## Mg2RhCu3 (R-3m)
DFT (r2SCAN) results
shear modulus: 48 GPa
tensile modulus: 127 GPa

## BaCa2Au4 (No. 71)
r²SCAN+rVV10 results
D_calc: 9.16 g/cm3
formation energy ΔEcp relative to the most competing phases: 3 meV atom⁻¹
E_coh: 3.92 eV per atom
total DOS at the Fermi energy: 0.38 per eV per atom

## Ag18ZnN6Se5O18 (P1)
DFT (r2SCAN) results
remark: the magnetic order is undecided
site magnetic moment (max.): 0.99 μB
magnetization: 0.00 T
energy of the lowest non-ferromagnetic order relative to the ferromagnetic state: -1 meV per magnetic atom

## ScCrC2 (No. 194)
r²SCAN+rVV10 results
elongation of the Wulff polyhedron: 1.15
equilibrium crystal shape (ECS) flatness: 1
Wulff area ratio A_{hkl}/A_total for the dominant form: 40 %
mean surface energy of the equilibrium morphology: 2.36 J/m²
formation energy of a 5-nanometer particle: -0.221 eV per atom
sphericity of the equilibrium crystal shape: 0.95

## XeTe2O2F10 (P21/c)
r²SCAN+rVV10 results
net spin moment: 0.00 μ_B/atom

## PbPtS (No. 198)
DFT (r2SCAN) results
bulk modulus K: 111 GPa

## ordered Hf2Ga0.5Al0.5C (No. 187)
DFT (PBEsol) results
ΔHf: -0.77 eV per atom

## PdAu(01-12) (No. 166)
PET-MAD, on structures that it relaxed and DFT didn't results
remark: on (01−12), C next to Pd, H to Au and Pd
dissociative adsorption energy of CH4 with fragments on neighboring sites, relaxed and evaluated with a machine-learned potential: 0.26 eV